Simulation summary

Compound & Space group & System & Method & Remark & E$_{form}$ [eV atom⁻¹] & expt. \\
\hline
niobium titanium oxide (NbTi$_{3}$O$_{8}$) & C2/m & - & SevenNet-l3i5 (machine-learned potential) & - & -2.87 & - \\
TiMoCo$_{6}$ intermetallic & P4/mmm & - & DFT (PBE) & - & -0.16 & - \\
GeGa$_{2}$Se$_{4}$ & R$\bar{3}$m & - & DFT-LDA & - & -0.41 & - \\
cesium silver aluminum hydride (Cs$_{2}$AgAlH$_{6}$) & Fm$\bar{3}$m & - & SevenNet-l3i5 (machine-learned potential) & - & -0.02 & - \\
VNbS$_{2}$Se$_{2}$ & P3m1 & - & PBE+D3(BJ) & - & -0.92 & - \\
niobium tungsten boride (NbWB$_{4}$) & P$\bar{6}$m2 & - & PET-OMat-S (machine-learned potential) & - & -0.45 & - \\
ReTiPb$_2$O$_6$ & Fm-3m & - & DFT (PBEsol) & - & -1.83 & - \\
PdPtPI & P3m1 & - & DFT (PBE) & - & -0.08 & - \\
Ag$_{5}$CuSn$_{2}$ intermetallic & Pmm2 & - & DFT (PBE) & doubtful: it includes the strain energy of another functional's geometry & 0.03 & - \\
ScTaO4 & Pnc2 & - & DFT (PBEsol) & - & -3.25 & - \\
barium hafnium titanium oxide (Ba$_{3}$HfTi$_{2}$O$_{9}$) & Pmm2 & - & r2SCAN meta-GGA & - & -3.55 & - \\
calcium lanthanum palladium germanide (CaLaPd$_{4}$Ge$_{4}$) & C2/m & - & PET-OMat-S (machine-learned potential) & - & -0.78 & - \\
germanium monotelluride & P6$_{3}$/mmc & - & SevenNet-0 (machine-learned potential) & - & -0.07 & GeTe (R3m): formation enthalpy -7.8 kcal/mol (298 K) \\
europium yttrium platinum germanide (EuY$_{2}$Pt$_{3}$Ge$_{3}$) & Imm2 & - & PBE+U & - & -1.03 & - \\
Ag$_{2}$Sn$_{3}$ intermetallic & P$\bar{3}$m1 & - & DFT (PBEsol) & doubtful: it includes the strain energy of another functional's geometry & 0.07 & - \\
K$_{4}$PbCSe & R3m & - & r2SCAN meta-GGA & doubtful: it includes the strain energy of another functional's geometry & -0.09 & - \\
CdZn$_{2}$STe$_{2}$ & Cm & - & DFT (PBEsol) & - & -0.48 & - \\
SnPtS$_{2}$Se$_{2}$ & P2/m & - & r2SCAN+D3(BJ)+SOC & doubtful: it includes the strain energy of another functional's geometry & -0.51 & - \\
titanium molybdenum carbide (TiMoC$_{2}$) & R$\bar{3}$m & - & SevenNet-l3i5 (machine-learned potential) & - & -0.49 & - \\
cadmium mercury zinc telluride (CdHg$_{2}$ZnTe$_{4}$) & Pmm2 & - & SevenNet-0 (machine-learned potential) & - & -0.33 & - \\
Sb$_{6}$Se$_{2}$Te$_{7}$ & C2/m & - & r2SCAN+D3(BJ) & - & -0.15 & - \\
rubidium silver copper bromide (RbAgCuBr$_{4}$) & P4/nmm & - & r2SCAN meta-GGA & - & -0.84 & - \\
Ga$_{4}$P$_{3}$As & Cm & - & revPBE & doubtful: it includes the strain energy of another functional's geometry & -0.38 & - \\
tetragonal pentatantalum trisilicide & - & relaxed from Fmmm & r2SCAN meta-GGA & doubtful: it includes the strain energy of another functional's geometry & -0.67 & formation enthalpy -76 kcal/mol, or -0.412 eV/atom (298 K) \\